Computed values

[DFT (PBE)] VPdNi (Imm2): density of states within about 0.2 eV of the Fermi level = 0.923 states/eV per atom, mean Fermi velocity = 3.265 10⁵ m/s
[vdW-DF-cx] TaReS2Se2 (R3m): density of states within about 0.2 eV of the Fermi level = 0.662 states/eV per atom
[WC] ZrTi3Si4 (Pm), P = 2 GPa: density of states within about 0.2 eV of the Fermi level = 0.288 states/eV per atom
[DFT-LDA] Laves phase RbBi2, cell parameters taken from CsBi2 (remark: doubtful): density of states within about 0.2 eV of the Fermi level = 0.657 states/eV per atom
[DFT (PBE)] CoPd (Pm), under +4.5% shear between [001] and [010]: density of states within about 0.2 eV of the Fermi level = 1.006 states/eV per atom, spin polarisation near the Fermi level = -72.47 %, largest spin moment on one atom = 1.925 μB [lab value: unstrained CoPd (phase not stated): ordered moment = 2 μB (for Co, neutron diffraction)]
[LAK] AlB2-type magnesium diboride (P6/mmm): density of states within about 0.2 eV of the Fermi level = 0.213 states/eV per atom, mean Fermi velocity = 8.821 10⁵ m/s
[rev-vdW-DF2] SnTiMoTe6 (Cm), -0.5% equibiaxial strain in (001): density of states within about 0.2 eV of the Fermi level = 0.508 states/eV per atom, energy relative to the unstrained cell = 0.459 meV/atom, mean in-plane stress, positive in tension = -0.482 GPa
[DFT (PBEsol)] Au3In4Sn2 (P3m1): density of states within about 0.2 eV of the Fermi level = 0.344 states/eV per atom
[DFT (PBE)] TiWO5 (Amm2), +6.75% shear strain between [100] and [010]: density of states within about 0.2 eV of the Fermi level = 0.090 states/eV per atom
[AM05] Li4In2GaAs (R-3m): density of states within about 0.2 eV of the Fermi level = 0.288 states/eV per atom
[r2SCAN meta-GGA] InBP2 (P3m1), cell parameters taken from GaBP2: density of states within about 0.2 eV of the Fermi level = 0.101 states/eV per atom
[DFT (PBE)] NiAl7 (P-6m2): density of states within about 0.2 eV of the Fermi level = 0.394 states/eV per atom
[DFT (PBEsol)] VRu (Pm-3m), cell parameters taken from VFe: density of states within about 0.2 eV of the Fermi level = 1.226 states/eV per atom, mean Fermi velocity = 3.928 10⁵ m/s, shear modulus (Hill average) = 141.4 GPa, Young's modulus (Hill average) = 386.9 GPa, elastic constant C11 = 623.4 GPa, elastic constant C12 = 418.8 GPa
[revTPSS] AlBNAs (P3m1) (remark: doubtful): density of states within about 0.2 eV of the Fermi level = 0.126 states/eV per atom
[rVV10] SnCdS2 (P4/mmm): density of states within about 0.2 eV of the Fermi level = 0.180 states/eV per atom, shear modulus (Hill average) = 28.99 GPa, Young's modulus (Hill average) = 75.10 GPa, elastic constant C11 = 98.09 GPa, elastic constant C12 = 54.65 GPa, elastic constant C13 = 30.86 GPa
[revPBE] Zr6AgGa2 (P-62m), cell parameters taken from Zr6CoGa2: density of states within about 0.2 eV of the Fermi level = 1.007 states/eV per atom